First-principles data

r2SCAN meta-GGA predicts that rhombohedral Ir5Y2P2 [R-3m] has a theoretical band gap of 0.00 eV. Boltzmann equation in r2SCAN+rVV10, with Si's mass set to 127.6 gives monoclinic SiTeS [P2_1/c] (temperature: 300, mass of: Si, mass: 127.6) a share of the heat-carrying phonons' scattering that is by four-phonon collisions at 300 K by the Boltzmann equation in r2SCAN, with one element's mass changed of 13.2 %, a free path beyond which half of the heat is carried at 300 K by the Boltzmann equation in r2SCAN, with one element's mass changed of 25.0 nm, a lattice thermal conductivity along a at 300 K by the Boltzmann equation in r2SCAN, with one element's mass changed of 0.88 W/(m K), a lattice thermal conductivity along b at 300 K by the Boltzmann equation in r2SCAN, with one element's mass changed of 1.44 W/(m K) and a lattice thermal conductivity along c at 300 K by the Boltzmann equation in r2SCAN, with one element's mass changed of 2.67 W/(m K). r2SCAN+rVV10 predicts that the (001) facet of monoclinic Al2Lu4O9 [P2_1/c] has a surface energy of 1.52 J/m2. Boltzmann equation in r2SCAN gives monoclinic Hg3Se2S [Cc] a mean width of the phonons, as a share of their frequency, in r2SCAN at 300 K of 14.9 %. r2SCAN meta-GGA gives the (30-32) facet of hexagonal GaNiTi [P-62m] a surface energy of 1.96 J/m2. r2SCAN meta-GGA gives monoclinic ZnLi2GeO4 [Pc] a lattice thermal conductivity along a at 300 K by the Boltzmann equation in r2SCAN of 15.22 W/(m K), a lattice thermal conductivity along b at 300 K by the Boltzmann equation in r2SCAN of 13.05 W/(m K), a lattice thermal conductivity along c at 300 K by the Boltzmann equation in r2SCAN of 13.18 W/(m K), a free path beyond which half of the heat is carried at 300 K by the Boltzmann equation in r2SCAN of 110.7 nm, a mean lattice thermal conductivity with one isotope of each element at 300 K by the Boltzmann equation in r2SCAN of 14.03 W/(m K) and a share of the heat-carrying phonons' scattering that is by four-phonon collisions at 300 K by the Boltzmann equation in r2SCAN of 4.2 %. r2SCAN meta-GGA predicts that the (112) surface of TaNi5Cu2 [I4/mmm] (no spin) has a surface energy of 2.46 J/m2. r2SCAN meta-GGA gives filled skutterudite Ru4BaSb12 an energy of formation of -0.39 eV/atom. r2SCAN+U predicts that monoclinic NiS3O9 [Cc] has a largest atomic moment of 1.74 μB, a magnetisation of 0.00 T and a lead of parallel spins over the best other order of -2 meV per magnetic atom. r2SCAN meta-GGA predicts that rhombohedral Fe17Gd2C3 [R-3m] has a bulk modulus of 151 GPa. Boltzmann equation in r2SCAN+rVV10 predicts that orthorhombic Ga5As3Te3 [Pmm2] has a share of the lattice thermal conductivity that is tunnelling between modes at 300 K by the Boltzmann equation in r2SCAN of 0.97 % and a mean width of the phonons, as a share of their frequency, in r2SCAN with dispersion forces at 300 K of 0.7 %. r2SCAN meta-GGA gives rosiaite (PbSb2O6) a lattice thermal conductivity in its best direction at 300 K by the Boltzmann equation in r2SCAN of 7.12 W/(m K). r2SCAN, from the optical spectrum predicts that orthorhombic SnTaTi2 [Cmcm] has a plasma energy of the free electrons of 3.05 eV. r2SCAN with independent particles and r2SCANh's gap, where absorption reaches 1 per μm gives Ba2Ti6O11N2 [Cm] (gap: own, wavelength: 589, thickness: 500) (remark: by direct transitions alone, 0.04 eV above the indirect gap) a photon energy at which absorption reaches 1 per μm of 2.99 eV. r2SCAN meta-GGA predicts that Ga2Ca3Ge3O12 garnet has a density of 4.83 g/cm³, an energy above competing phases of -47 meV/atom and a cohesive energy of 5.35 eV/atom. linear response in r2SCAN gives hexagonal Zr4InN3 [P6_3/mmc] an electron-phonon coupling λ in r2SCAN of 0.36. r2SCAN meta-GGA gives orthorhombic Cu3BaSe3 [Immm] a density of 5.94 g/cm³, an energy above competing phases of 19 meV/atom, a cohesive energy of 3.85 eV/atom and a states at Fermi level of 0.52 per eV per atom. r2SCAN meta-GGA predicts that the (170) surface of SrRhCd2 [Cmcm] has a work function of 2.90 eV. r2SCAN+rVV10 predicts that tetragonal TbS2 [P4/nmm] has a contrast of the reflectance between polarisations at 633 nm of 52 points. r2SCAN+rVV10 gives cubic Ga3Ba12O4 [Im-3] a volume of 33.4 Å³/atom. r2SCAN meta-GGA predicts that the (111) surface of TmNiSi2 [Cmcm] (no spin) has a work function of 4.31 eV. r2SCAN meta-GGA predicts that the (130) facet of orthorhombic Ga4CdBaO8 [Imm2] has a surface energy of 1.31 J/m2. derived from HSE06, and from the Bethe-Salpeter equation (on r2SCAN's bands, from G0W0's gap), with any spin-orbit correction predicts that monoclinic NdNaBr4 [P2/c] has a photon energy of the first bright exciton, with its try's spin-orbit shift of 5.70 eV. the Bethe-Salpeter equation (on r2SCAN's bands) gives rhombohedral In4Ba3O9 [R32] a binding energy of the lowest singlet exciton by the Bethe-Salpeter equation of 0.203 eV and a separation of the lowest singlet from the first that isn't dark of 203 meV. a fit to the RPA's screening (on r2SCAN's bands) predicts that monoclinic AlInSeS2 [Cc] has an inverse range of the screening of 1.21 Å⁻¹. HSE06 hybrid DFT predicts that triclinic Ta2LaSrO3N3 [P1] has a theoretical least direct gap of 2.04 eV. AMSET without the carriers' screening of phonons (r2SCAN's bands fitted to HSE06's, with spin-orbit coupling) gives rhombohedral SnCa3Se4 [R-3m] (temperature: 600, bands: hse06, carriers: electrons, doping: 19) a Seebeck coefficient with 10¹⁹ electrons per cm³ at 600 K by AMSET of -258 μV/K, a peak power factor with electrons at 600 K by AMSET of 1.9 μW/(cm K²), a peak power factor with electrons at 600 K by AMSET along the best axis of 2.8 μW/(cm K²), a ratio of the best axis's peak power factor with electrons at 600 K by AMSET to the worst axis's at that doping of 36.3 and a peak figure of merit with electrons at 600 K for an assumed lattice of 0.10. HSE06 hybrid DFT predicts that rhombohedral GdKS2 [R-3m] has a birefringence at 193 nm on HSE06's bands of 0.190 and a refractive index at 193 nm on HSE06's bands of 2.27. Experiment gives Bi2Te3 (R-3m) a thermal conductivity of 0.7 W/(m K) (along c, 300 K, lattice part). r2SCAN+rVV10 predicts that rhombohedral Bi2Te3 [R-3m] (temperature: 300) has a lattice thermal conductivity along c at 300 K by the Boltzmann equation in r2SCAN of 0.75 W/(m K). vdW-DF3-opt2 gives rhombohedral InGeSe [R-3m] a net moment of 0.00 μB/atom. at 1064 nm, r2SCAN carried to HSE06's gap by Miller's rule predicts that rhombohedral Lu2C3N6 [R32] (wavelength: 1064) has a largest phase-matched effective d at 1064 nm of 2.92 pm/V, a phase-matched d²/n³ at 1064 nm of 1.80 pm²/V², a powder's d at 1064 nm of 2.06 pm/V and a largest d for like polarisations at 1064 nm of 2.99 pm/V. HSE06 hybrid DFT gives cubic Al6Sr4O12S [I-43m] a theoretical band gap of 4.45 eV.